K5(CN2)3 [Im-3m] was studied in r2SCAN (remark: the magnetic order is undecided), where its net spin moment equals 0.1 Bohr magnetons per atom.
Cu3Co3Te2O12 [R-3] was studied in r2SCAN+U (remark: the magnetic order is undecided), where its net spin moment equals 0.3 Bohr magnetons per atom.
RuTe7Se32 [P1] was studied in r2SCAN+rVV10, where its net spin moment equals 0.0 Bohr magnetons per atom.
CuCd2GaTe4 [I-42m] was studied in HSE06, where its net spin moment equals 0.0 Bohr magnetons per atom.
Within r2SCAN, Hf2Fe7 [C2/m] is found to have a net spin moment of 1.7 Bohr magnetons per atom.
Within optB86b-vdW, MgTiN2 [R-3m] is found to have a net spin moment of 0.0 Bohr magnetons per atom.
CsScS2 [P63/mmc] was studied in r2SCAN, where its net spin moment equals 0.0 Bohr magnetons per atom.
cesium tetratellurite [I-42d] was studied in HSE06, where its net spin moment equals 0.0 Bohr magnetons per atom.
Within r2SCAN+rVV10, Cs2Hg2NiBr8 [C2/m] is found to have a net spin moment of 0.0 Bohr magnetons per atom.
Within r2SCAN+U, Mg24Ni7FeO32 [Pm-3m] is found to have a net spin moment of 0.0 Bohr magnetons per atom.
Within HSE06+D3, Hg3BeTe4 [I-42m] is found to have a net spin moment of 0.0 Bohr magnetons per atom.
CeHgV2O8 [I-4m2] was studied in r2SCAN (remark: the magnetic order is undecided), where its net spin moment equals 0.0 Bohr magnetons per atom.
Within HSE06, silver metatitanate [C2/m] is found to have a net spin moment of 0.0 Bohr magnetons per atom.
Within r2SCAN, Y3RhGa3 [C2/m] is found to have a net spin moment of 0.0 Bohr magnetons per atom.
ordered Hg0.25Cd0.75Te [I-42m] was studied in r2SCAN, where its net spin moment equals 0.0 Bohr magnetons per atom.
Ta2MoTc [Fm-3m] was studied in r2SCAN, where its net spin moment equals 0.0 Bohr magnetons per atom.
Ag2CdSiTe4 [I-4] was studied in r2SCAN, where its net spin moment equals 0.0 Bohr magnetons per atom.
Within r2SCAN, Dy2MgSi2 [P4/mbm] (remark: 4f moments left out) is found to have a net spin moment of 0.0 Bohr magnetons per atom.
BeCdGe2Sb4 [I-4] was studied in r2SCAN, where its net spin moment equals 0.0 Bohr magnetons per atom.
Rb2Zn3F8 [C2/m] was studied in r2SCAN+rVV10, where its net spin moment equals 0.0 Bohr magnetons per atom.
Within r2SCAN, IrPS [P213] is found to have a net spin moment of 0.0 Bohr magnetons per atom.
Ba3Ti3O8 [C2/m] was studied in r2SCAN+rVV10 (remark: the magnetic order is undecided), where its net spin moment equals 0.1 Bohr magnetons per atom.
La7Y24AlO48 [R-3] was studied in HSE06, where its net spin moment equals 0.0 Bohr magnetons per atom.
La2Pd6P3 [P-62m] was studied in PBEsol, where its net spin moment equals 0.0 Bohr magnetons per atom.